{"compound": "Si vacancy near the interface of a SiO2 layer on 4H-SiC(1-100)", "system": "distance to interface 1: 3.7 Å, within 4H-SiC, site coordination: 4 C", "method": "HSE06", "remark": "one site in one model; the defect moves or rebonds away from this site; this method missed its lab check", "(+1/0) charge transition level above the a-SiO2 VBM [eV]": 4.13, "separation between the amorphous SiO2 conduction-band edge and the +1/0 trap level, EC − Et [eV]": 3.34, "E(0/-1) − EV in terms of the 4H-SiC valence band edge [eV]": 2.08, "thermodynamic charge-transition level ε(0/-1) below the conduction-band minimum of 4H-SiC [eV]": 1.06, "(0/-1) charge transition level above the a-SiO2 VBM [eV]": 4.23, "separation between the amorphous SiO2 conduction-band edge and the 0/-1 trap level, EC − Et [eV]": 3.24}
{"compound": "interstitial H near the interface of SiO2 on relaxed Si0.25Ge0.75(001)", "system": "1.8 Å into Si0.25Ge0.75 from interface 2, bonded to 1 Ge + 1 Si at charge +1 and to 1 Si at charge -1", "method": "HSE06", "remark": "one site in one model; a metastable level; this method missed its lab check", "(0/-1) charge transition level above the a-SiO2 VBM [eV]": 4.47, "separation between the amorphous SiO2 conduction-band edge and the 0/-1 trap level, EC − Et [eV]": 3.00}
{"compound": "missing O atom near the interface of amorphous Al2O3 with amorphous SiO2", "system": "z = 4.7 Å into a-SiO2 (z = 0 at interface 1), bonding neighbors: 2 Si", "method": "HSE06", "remark": "one site in one model; a metastable level; the carrier is trapped on other atoms nearby; its rebonding leaves an atom further out short of a bond; this method missed its lab check", "(+1/0) charge transition level above the a-SiO2 VBM [eV]": 1.88, "separation between the amorphous SiO2 conduction-band edge and the +1/0 trap level, EC − Et [eV]": 5.60}